Simulation summary

Within HSE06 hybrid DFT, RbSnBr3 in Pnma is found to have a magnetization M of 0.00 μB per atom.

RbScO₂ in P6₃/mmc, No. 194 was studied in HSE06 hybrid DFT, where its magnetization M equals 0.00 μB per atom.

NaAg₂CuHf₂O₆ in C2/m, No. 12 was studied in r2SCAN meta-GGA, where its magnetization M equals 0.00 μB per atom.

Within r²SCAN+rVV10, AsP₁₄S₂ in Pc, No. 7 is found to have a magnetization M of 0.00 μB per atom.

GdHf6NbO16 in P1 was studied in r2SCAN meta-GGA (remark: the magnetic order is undecided), where its magnetization M equals 0.29 μB per atom.

Fe₃Cd₂B in P4₁32, No. 213 was studied in r2SCAN meta-GGA, where its magnetization M equals 1.21 μB per atom.

Within r²SCAN+rVV10, AgHgCdInSe4 in I-4 is found to have a magnetization M of 0.00 μB per atom.

Ba₈Sb₂Se₅ in I4/mmm, No. 139 was studied in HSE06+D3, where its magnetization M equals 0.00 μB per atom.

LiBN in Immm, No. 71 was studied in r²SCAN+rVV10, where its magnetization M equals 0.00 μB per atom.

BAs₃O₆ in P1̄, No. 2 was studied in HSEsol, where its magnetization M equals 0.00 μB per atom.

Within r²SCANh, PdIn₁₄Ge₆S₂₈ in P1̄, No. 2 is found to have a magnetization M of 0.00 μB per atom.

Within r2SCAN meta-GGA, M-Nb₂O₅ is found to have a magnetization M of 0.00 μB per atom.

KMoO(PO₄)Cl in P4/nmm, No. 129 was studied in r²SCAN+U, where its magnetization M equals 0.00 μB per atom.

Ag₁₆FeAl₇B₈O₃₂ in I4̄, No. 82 was studied in r2SCAN meta-GGA (remark: the magnetic order is undecided), where its magnetization M equals 0.08 μB per atom.

AlB₁₂C₆N₁₀ in Pmm2, No. 25 was studied in r2SCAN meta-GGA, where its magnetization M equals 0.00 μB per atom.

Within r2SCAN meta-GGA, Th3MnSi5 in P6/mmm is found to have a magnetization M of 0.00 μB per atom.

Within r²SCAN+rVV10, DyY₃S₆ in P2₁/m, No. 11 (remark: 4f moments left out) is found to have a magnetization M of 0.00 μB per atom.

Within HSE06+D3, HgCdTeSe in R3m is found to have a magnetization M of 0.00 μB per atom.

ZnAl(PO4)F2 in Pna21 was studied in HSE06 hybrid DFT, where its magnetization M equals 0.00 μB per atom.

Within r2SCAN meta-GGA, ScNi₂P₂ in Pnma, No. 62 is found to have a magnetization M of 0.00 μB per atom.

Ba₂SrVO₄N in P2₁/c, No. 14 was studied in r2SCAN meta-GGA, where its magnetization M equals 0.00 μB per atom.

Sr4MgSiTe2Se in P63/mmc was studied in r²SCANh, where its magnetization M equals 0.00 μB per atom.

Si3O5S in C2/m was studied in r²SCAN+rVV10, where its magnetization M equals 0.00 μB per atom.

Within HSE06 hybrid DFT, Ca₅Pb₂O₈ in Immm, No. 71 is found to have a magnetization M of 0.00 μB per atom.